{"formula": "AlRh", "sg": "Pm-3m, #221", "case": "solute Ga atoms, rich limits set by the pure elements or spontaneous vacancies, ignoring other compounds", "xc": "PBEsol on r2SCAN geometries", "remark": "the same calculation in r2SCAN missed its lab check; this route is in doubt", "equilibrium activation energy of diffusion by Rh vacancies, from its most stable site (Rh-rich) [eV]": 9.72, "equilibrium activation energy of diffusion by Rh vacancies, from its most stable site (Al-rich) [eV]": 3.91}
{"formula": "RhSi", "sg": "Pnma, #62", "case": "solute Ta atoms, rich limits set by the pure elements or spontaneous vacancies, ignoring other compounds", "xc": "RPBE on r2SCAN geometries", "remark": "the same calculation in r2SCAN missed its lab check; may not be converged with the cell's size; this route is in doubt", "equilibrium activation energy of diffusion by Rh vacancies, from its most stable site (Rh-rich) [eV]": 6.44, "equilibrium activation energy of diffusion by Rh vacancies, from its most stable site (Si-rich) [eV]": 3.45}